Computed values

Ga1 Ir2 Ti1 (P4/mmm); DFT-HSE06; density of states within about 0.4 eV of the Fermi level 0.286 states/eV per atom
HfSnS2Te2 (P-3m1); r2SCAN+D3(BJ) (remark: doubtful); density of states within about 0.4 eV of the Fermi level 0.182 states/eV per atom
Ir1 Sn2 (Fm3̄m); TM; density of states within about 0.4 eV of the Fermi level 0.432 states/eV per atom
Mo1 Nb2 S8 V1 (Pmm2), neutral missing sulfur atom (Va_S) (next to 2 Mo and 1 Nb), 24 atoms/cell; r2SCAN+D3(BJ); density of states within about 0.4 eV of the Fermi level 0.343 states/eV per atom; spin polarisation near the Fermi level -25.99 %; net spin moment of the cell 4.699 μB; largest spin moment on one atom 1.234 μB
Mo1 Ni1 Ti4 (P4/mmm); rVV10; density of states within about 0.4 eV of the Fermi level 1.402 states/eV per atom
Ag2 Bi1 F8 Sr1 (P1̄), neutral bismuth antisite on the silver site (BiAg), 36 atoms/cell; r2SCAN+SOC; density of states within about 0.4 eV of the Fermi level 0.471 states/eV per atom
Cu2 Ge1 S3 (Imm2), rhodium-on-germanium substitution (RhGe), 1 of 5 replaced; SG4; density of states within about 0.4 eV of the Fermi level 0.255 states/eV per atom
Ca2PdAl3 (P63/mmc); DFT-r2SCAN; density of states within about 0.4 eV of the Fermi level 0.379 states/eV per atom
Ca2 Ir1 Sn8 (P4/mmm), neutral calcium antisite on the tin site (CaSn) (site 3 of 3), 33 atoms/cell; HISS; density of states within about 0.4 eV of the Fermi level 0.331 states/eV per atom
VTaNbC3 (P3m1), neutral Ta vacancy (site 2 of 2), 48-atom cell; BEEF-vdW; density of states within about 0.4 eV of the Fermi level 0.388 states/eV per atom
Cl8 N1 W2 (P1̄), sulfur-on-chlorine substitution (SCl) (site 4 of 4), 1 of 24 replaced; rVV10 (remark: doubtful: the average over energy may be far from the value at the Fermi level itself, and can even change the other way); density of states within about 0.4 eV of the Fermi level 0.481 states/eV per atom
C3 Ti2 W2 (R3m); DFT-PBEsol; density of states within about 0.4 eV of the Fermi level 0.442 states/eV per atom
La1 Pt8 Sr3 (Cm), neutral missing platinum atom (VPt) (site 1 of 4), 36 atoms/cell; DFT-HSE06; density of states within about 0.4 eV of the Fermi level 0.482 states/eV per atom
SnSi7C2Ge6 (Imm2), neutral Si vacancy (next to 2 C and 2 Ge), 32-atom cell; GFN1-xTB (tight binding); density of states within about 0.4 eV of the Fermi level 0.341 states/eV per atom
Ca2Rh4AlSi3 (C222); optB88-vdW; density of states within about 0.4 eV of the Fermi level 0.453 states/eV per atom
La2Zn4GaAl3 (C222), Y substituting for La, 1 in 6; r2SCAN+SOC; density of states within about 0.4 eV of the Fermi level 0.280 states/eV per atom
Mo1 Nb2 V1 (F4̄3m); vdW-DF-C09; density of states within about 0.4 eV of the Fermi level 1.213 states/eV per atom
Ge7Si5C4 (P1), P substituting for C (site 1 of 4), 1 in 8; DFT (LDA); density of states within about 0.4 eV of the Fermi level 0.167 states/eV per atom
Sc5S7 (C2/m), neutral Sc vacancy (site 1 of 3), 36-atom cell; DFT-r2SCAN; density of states within about 0.4 eV of the Fermi level 0.014 states/eV per atom
Co3 Ti5 (P6₃/mcm), neutral missing titanium atom (VTi) (8-fold site), 32 atoms/cell; r2SCAN+rVV10; density of states within about 0.4 eV of the Fermi level 1.021 states/eV per atom
Al4 Cu3 La2 Pd1 (P4̄m2), silicon-on-aluminum substitution (SiAl) (site 1 of 3), 1 of 16 replaced; DFT-PBEsol; density of states within about 0.4 eV of the Fermi level 0.636 states/eV per atom
Ba3 Fe1 O9 Sn2 (P3̄m1), calcium-on-barium substitution (CaBa) (site 2 of 2), 1 of 9 replaced; DFT-PBEsol; density of states within about 0.4 eV of the Fermi level 0.169 states/eV per atom; spin polarisation near the Fermi level 5.29 %; net spin moment of the cell 12 μB; largest spin moment on one atom 3.101 μB
As1 Au1 Te1 (P2₁/c); DFT-r2SCAN; density of states within about 0.4 eV of the Fermi level 0.236 states/eV per atom
Sr2CaAu2 (P4/mbm), neutral Au vacancy, 40-atom cell; DFT-PBEsol; density of states within about 0.4 eV of the Fermi level 0.600 states/eV per atom